PBE run on In2AlGaP3As (Pmm2), at 3 GPa finished: longest distance from In to its first shell of neighbours = 2.598 Å, change in volume = -4.099 %
PBEsol run on In2GaAlS6 (Cm), +2% biaxial strain in the (010) plane finished: longest distance from In to its first shell of neighbours = 2.965 Å, strain normal to the (010) plane = -0.581 %
PBE run on InAl₅P₆ (Cm), -1% uniaxial strain along [010] finished: longest distance from In to its first shell of neighbours = 2.552 Å
PBE run on Mg₂AuIn (Pmm2), +2% biaxial strain in the (010) plane finished: longest distance from In to its first shell of neighbours = 3.530 Å, strain normal to the (010) plane = -1.334 %
PBEsol run on orthorhombic InS finished: longest distance from In to its first shell of neighbours = 2.773 Å
r2SCAN run on In5P2As3 (Imm2), +1.5% biaxial strain in the (010) plane finished: longest distance from In to its first shell of neighbours = 2.657 Å, strain normal to the (010) plane = -0.954 %
PBEsol run on ordered In₀.₅Ga₀.₅N (Cm), -1.5% uniaxial strain along [001] finished: longest distance from In to its first shell of neighbours = 2.166 Å, mean transverse strain = 0.445 %
PBEsol run on ordered In₀.₅Ga₀.₅P₀.₅As₀.₅ (Pm), +2.4% biaxial strain in the (100) plane finished: longest distance from In to its first shell of neighbours = 2.649 Å, strain normal to the (100) plane = -2.494 %
PBE run on In3AsSb2 (Imm2), -1.5% uniaxial strain along [100] finished: longest distance from In to its first shell of neighbours = 2.871 Å, mean transverse strain = 0.394 %
rVV10 run on ordered InCl₀.₅I₀.₅ (Amm2), +1.2% biaxial strain in the (001) plane finished: longest distance from In to its first shell of neighbours = 3.782 Å, strain normal to the (001) plane = -0.766 %
PBEsol run on Cd₂InVO₆ (C2/m), +1% uniaxial strain along [001] finished: longest distance from In to its first shell of neighbours = 2.193 Å, mean transverse strain = -0.361 %
PBE run on In4NPAs2 (Cm), +2% biaxial strain in the (001) plane finished: longest distance from In to its first shell of neighbours = 2.743 Å, strain normal to the (001) plane = -2.024 %
PBEsol run on ScCu₂InO₄ (C2/m), -3% biaxial strain in the (010) plane finished: longest distance from In to its first shell of neighbours = 2.156 Å, strain normal to the (010) plane = 3.139 %
PBE run on ordered Ga₁.₅In₀.₅O₃ (Cm), at 7.5 GPa finished: longest distance from In to its first shell of neighbours = 2.186 Å, change in volume = -4.777 %
PBE+D3(BJ) run on In₃Se₂S (Cm), +2% biaxial strain in the (100) plane finished: longest distance from In to its first shell of neighbours = 2.809 Å, strain normal to the (100) plane = -1.170 %
r2SCAN run on ordered CuIn₀.₅Ga₀.₅O₂ (C2/m), at 5 GPa finished: longest distance from In to its first shell of neighbours = 2.155 Å, change in volume = -3.136 %
PBEsol run on InGaAl4P6 (C222), +0.75% uniaxial strain along [010] finished: longest distance from In to its first shell of neighbours = 2.516 Å, mean transverse strain = -0.251 %
PBEsol run on InSbSeTe₂ (Imm2), -1.2% biaxial strain in the (001) plane finished: longest distance from In to its first shell of neighbours = 3.161 Å, strain normal to the (001) plane = 1.117 %
PBEsol run on InB₂N₃ (Cmc2₁), +0.75% biaxial strain in the (100) plane finished: longest distance from In to its first shell of neighbours = 2.354 Å, strain normal to the (100) plane = -0.277 %
r2SCAN run on InGa₃Al₂N₆ (Cm), -1% uniaxial strain along [010] finished: longest distance from In to its first shell of neighbours = 2.126 Å, mean transverse strain = 0.244 %
PBE run on In₄Ga₂P₅As (Pm), -1% biaxial strain in the (100) plane finished: longest distance from In to its first shell of neighbours = 2.658 Å, strain normal to the (100) plane = 0.973 %
PBEsol run on ordered In₀.₅Al₀.₅P₀.₅Sb₀.₅ (Pmm2), at 2 GPa finished: longest distance from In to its first shell of neighbours = 3.222 Å, change in volume = -2.776 %
PBE run on Sc₂InN₃ (Immm), -2% uniaxial strain along [010] finished: longest distance from In to its first shell of neighbours = 2.375 Å, mean transverse strain = 0.598 %
PBEsol run on CuIn₂ (Amm2), at 2 GPa (remark: doubtful) finished: longest distance from In to its first shell of neighbours = 3.275 Å
r2SCAN run on ordered Al₀.₇₅In₀.₂₅N (Cm), +0.75% uniaxial strain along [010] finished: longest distance from In to its first shell of neighbours = 2.124 Å, mean transverse strain = -0.189 %
PBEsol run on InAl7N8 (Cm), +1.6% uniaxial strain along [100] finished: longest distance from In to its first shell of neighbours = 2.146 Å, mean transverse strain = -0.365 %
PBEsol run on Cd₃In (Immm), -0.8% uniaxial strain along [100] finished: longest distance from In to its first shell of neighbours = 3.233 Å, mean transverse strain = 0.246 %
PBEsol run on InGaAlP₃ (Cm), -0.5% uniaxial strain along [010] finished: longest distance from In to its first shell of neighbours = 2.544 Å, mean transverse strain = 0.128 %
PBEsol run on GaIn₂As₃ (Cmcm), at 1 GPa finished: longest distance from In to its first shell of neighbours = 2.830 Å, change in volume = -1.757 %
PBE run on SrGa₂In₂ (Imm2) finished: longest distance from In to its first shell of neighbours = 2.925 Å
PBE run on Sr₂InSbN₄ (C2/m), -0.75% biaxial strain in the (001) plane finished: longest distance from In to its first shell of neighbours = 2.407 Å, strain normal to the (001) plane = 0.581 %
PBEsol run on ordered Sc₀.₂₅In₀.₂₅Al₀.₂₅Ga₀.₂₅N (Imma), -0.8% biaxial strain in the (010) plane finished: longest distance from In to its first shell of neighbours = 2.291 Å, strain normal to the (010) plane = 0.454 %